Computed values

1. CaAl3C2N (P63/mmc), (20-21) surface: r²SCAN (remark: may be polar) γ_surf 1.6 J/m^2
2. Y3Ag2Al7 (R-3m), (0001)-oriented surface: r²SCAN γ_surf 1.2 J/m^2
3. Ru2Ir2Si3P (P21/c), (20-1)-oriented surface: r²SCAN γ_surf 1.8 J/m^2
4. Ge8Se7S (Cc), (010)-oriented surface: r2SCAN+rVV10 γ_surf 0.4 J/m^2
5. potassium trithiostannate (K2SnS3) (Pnma), (011)-oriented surface: r²SCAN γ_surf 0.3 J/m^2
6. Ca3Ga2Te2O12 (P1), (101) surface: r²SCAN (remark: may be polar) γ_surf 1.2 J/m^2
7. LiLaLuBiO6 (P21), (111)-oriented surface: r²SCAN γ_surf 1.0 J/m^2
8. CsCu2NbO4 (I4/mcm), (100)-oriented surface: r²SCAN γ_surf 0.1 J/m^2